Simulation summary

NbSCl in P-3m1 | r2SCAN+D4 | density 4.48 g/cm³
Rb₂NaScI₆ in Fm-3m | r2SCAN+rVV10 | density 4.03 g/cm³ | energy above competing phases 37 meV/atom | cohesive energy 3.10 eV/atom
Li₄Pt₃Si in R32 | r2SCAN+rVV10 | net moment 0.0 μB per atom
KCo₂As₂ in I4/mmm | r²SCAN | phonon-limited resistivity at 300 K along the best direction in r2SCAN 16.49 μΩ cm | ratio of the highest to the lowest resistivity by direction in r2SCAN 7.12 | phonon-limited resistivity at 77 K by Ziman's formula 3.51 μΩ cm | rise of the phonon-limited resistivity with temperature at 300 K in r2SCAN 0.37 % per K | Drude lifetime of the electrons at 300 K in r2SCAN 21.2 fs | plasma energy in r2SCAN 3.16 eV
BaSrGa2 in Amm2 | linear response in LDA | largest Stoner factor 0.73
BaTlSn in P3m1 | r²SCAN | volume 36 Å³ per atom
half-Heusler MgCuBi in F-43m | PBEsol | phonon-limited resistivity at 300 K along the best direction, with spin-orbit coupling 17.46 μΩ cm | ratio of the highest to the lowest resistivity by direction, with spin-orbit coupling 1 | phonon-limited resistivity at 77 K by Ziman's formula, with spin-orbit coupling 3.43 μΩ cm | rise of the phonon-limited resistivity with temperature at 300 K, with spin-orbit coupling 0.35 % per K | Drude lifetime of the electrons at 300 K, with spin-orbit coupling 24.8 fs | plasma energy in PBEsol, with spin-orbit coupling 3.36 eV
VReCo2B2 in Pmn21 | r²SCAN | energy of formation -0.4 eV per atom
Ca₂Mg₂Hg in I4/mmm | r²SCAN | energy of formation -0.3 eV per atom
Cu₂SbS₄ in P-3m1 | r²SCAN | density 4.50 g/cm³ | cohesive energy 3.42 eV/atom | states at Fermi level 0.414 per eV per atom
CdCl₂ in R-3m | HSE06+D3 | net moment 0.0 μB per atom
ZrO(SO₄) in Cmcm | r2SCAN+D4 | energy of formation -2.4 eV per atom